{"formula": "rhombohedral zinc manganese fluoride ZnMnF6", "sg": "No. 148", "xc": "r2SCAN meta-GGA", "formation energy [eV/atom]": -2.66}
{"formula": "B2 calcium oxide", "xc": "r2SCAN meta-GGA", "formation energy [eV/atom]": -2.74, "measured": "CaO (rock-salt, Fm-3m): formation enthalpy = -151.9 kcal/mol, or -3.294 eV/atom (298 K)"}
{"formula": "tetragonal LaSrAsTe", "sg": "No. 129", "xc": "r2SCAN+rVV10", "formation energy [eV/atom]": -1.87}
{"formula": "A15 tantalum", "xc": "r2SCAN meta-GGA", "formation energy [eV/atom]": 0.02}
{"formula": "orthorhombic cerium nickel phosphide CeNiP2", "sg": "No. 25", "xc": "r2SCAN meta-GGA", "formation energy [eV/atom]": -1.11}
{"formula": "zeta-phase Ta4C3", "xc": "DFT (PBE)", "formation energy [eV/atom]": -0.63}
{"formula": "monoclinic copper nickel oxide CuNi2O3", "sg": "No. 5", "xc": "r2SCAN+U", "formation energy [eV/atom]": -1.07}
{"formula": "monoclinic beryllium niobium vanadium nitride Be6Nb2VN9", "sg": "No. 8", "xc": "r2SCAN meta-GGA", "formation energy [eV/atom]": -1.08}
{"formula": "cubic sodium auride (NaAu)", "sg": "No. 227", "xc": "r2SCAN meta-GGA", "formation energy [eV/atom]": -0.31}
{"formula": "orthorhombic SrO2C2N2", "sg": "No. 43", "xc": "DFT (PBE)", "formation energy [eV/atom]": -1.14}
{"formula": "monoclinic Ba3PoO6", "sg": "No. 14", "xc": "r2SCANh", "formation energy [eV/atom]": -2.25}
{"formula": "hexagonal magnesium osmium silicide Mg2OsSi", "sg": "No. 194", "xc": "r2SCAN meta-GGA", "formation energy [eV/atom]": -0.27}
{"formula": "hexagonal intermetallic EuCuBi", "sg": "No. 194", "xc": "r2SCAN meta-GGA", "formation energy [eV/atom]": -0.62}
{"formula": "tetragonal gadolinium indium germanide Gd2InGe2", "sg": "No. 127", "xc": "r2SCAN meta-GGA", "formation energy [eV/atom]": -0.78}
{"formula": "cubic intermetallic TbMg7", "sg": "No. 229", "xc": "DFT (PBE)", "formation energy [eV/atom]": 0.00}
{"formula": "AgSrSF", "sg": "P4/nmm", "xc": "r2SCAN meta-GGA", "formation energy [eV/atom]": -2.27}
{"formula": "Mn3In2TeO12", "sg": "C2", "xc": "r2SCAN meta-GGA", "formation energy [eV/atom]": -1.79}
{"formula": "SrOs2O7", "sg": "Cmcm", "xc": "r2SCAN meta-GGA", "formation energy [eV/atom]": -1.44}
{"formula": "tetragonal yttrium iron tin hydride YFeSnH", "sg": "No. 129", "xc": "r2SCAN meta-GGA", "formation energy [eV/atom]": -0.44}
{"formula": "MgV3O6", "sg": "R3", "xc": "r2SCAN+rVV10", "formation energy [eV/atom]": -2.77}
{"formula": "LaScNi4", "sg": "F-43m", "xc": "DFT (PBEsol)", "formation energy [eV/atom]": -0.39}
{"formula": "cubic intermetallic NiRuBe2", "sg": "No. 225", "xc": "r2SCAN meta-GGA", "formation energy [eV/atom]": -0.34}
{"formula": "tetragonal ThLi2TeO6", "sg": "No. 84", "xc": "r2SCAN meta-GGA", "formation energy [eV/atom]": -2.38}
{"formula": "orthorhombic cesium manganese iron sulfide CsMnFeS3", "sg": "No. 20", "xc": "r2SCAN+rVV10", "formation energy [eV/atom]": -1.04}